{"compound": "tetragonal BaMoO4", "system": "+0.8% uniaxial strain along [100]", "method": "DD-r2SCANH", "calculated bandgap energy [eV]": 7.0, "observed": "unstrained BaMoO4 (scheelite, I41/a): optical gap = 4.3 eV (powder, solid-state synthesis at 900 C, crystallite size 154 nm, UV-Vis absorption)"}
{"compound": "zirconium nitride Zr3N2", "space_group": "R-3m, #166", "system": "+1.2% uniaxial strain along [1-100]", "method": "DFT (r2SCAN)", "calculated bandgap energy [eV]": 0.0}
{"compound": "Au2HgSiSSe3", "space_group": "Cm, #8", "method": "DD-RSH-CAM", "calculated bandgap energy [eV]": 1.8}
{"compound": "Ti2TaMo3 intermetallic", "space_group": "Cmmm, #65", "system": "+2% uniaxial strain along [100]", "method": "hybrid DFT (HSE06)", "calculated bandgap energy [eV]": 0.0}
{"compound": "Sc3Pt2Sn3 intermetallic", "space_group": "P-62m, #189", "method": "GAM", "calculated bandgap energy [eV]": 0.0}
{"compound": "MgH4O2Br2", "space_group": "C2/m, #12", "system": "on the lattice of MgH4O2I2", "method": "hybrid DFT (HSE06)", "calculated bandgap energy [eV]": 5.1}
{"compound": "OsSbS", "space_group": "P21/c, #14", "system": "on the lattice of FeSbS", "method": "hybrid DFT (HSE06)", "calculated bandgap energy [eV]": 2.1, "observed": "unstrained OsSbS (P21/c): band gap = 1.2 eV (thermal gap, from data above 700 K, resistivity vs temperature)"}
{"compound": "Pb4SiGe3", "space_group": "R3m", "system": "on the lattice of Sn4SiGe3", "method": "HISS", "calculated bandgap energy [eV]": 0.0}